First-principles data

Calculations on gaseous Ir(cyclo[C(CH2CH2)CHCHCHCH])(CO)2 with ωB97M-V//ωB97X-D3(BJ) yield a ground-state spin multiplicity (2S+1) of 2.